r²SCAN predicts that La2MgGa2 (P4/mbm) has an occupation n_5d per La atom of 2.2, a centre of gravity of the occupied La 5d states with respect to the Fermi energy of -1.38 eV, an occupation n_4f per La atom of 0.1, a centre of gravity of the occupied La 4f states with respect to the Fermi energy of -0.82 eV, an occupation n_4s per Ga atom of 1.2 and a centre of gravity of the occupied Ga 4s states with respect to the Fermi energy of -5.78 eV. r²SCAN gives Na2Cr3Te2Se4 (C2/m) an occupation n_4p per Se atom of 4.7 and a centre of gravity of the occupied Se 4p states with respect to the Fermi energy of -2.70 eV. r²SCAN+rVV10 predicts that Sr2Sn2Bi (P4/mbm) has an occupation n_6p per Bi atom of 3.6 and a centre of gravity of the occupied Bi 6p states with respect to the Fermi energy of -2.41 eV. r²SCAN gives SrSc4S6 (Cmcm) an occupation n_3d per Sc atom of 1.8, an occupation n_3p per S atom of 4.9 and a centre of gravity of the occupied S 3p states with respect to the Fermi energy of -4.55 eV.